Calculated properties

With PBEsol, we obtain for Mg substituting for Au in TiAu2 (I4/mmm) (1 in 18) a substitution energy of 0.83 eV.
With PBEsol, we obtain for Au replacing Ni (Au_{Ni}) in Ga6Ni2Co (P-3m1) (1 of 8 replaced) (remark: doubtful) a substitution energy of 0.31 eV.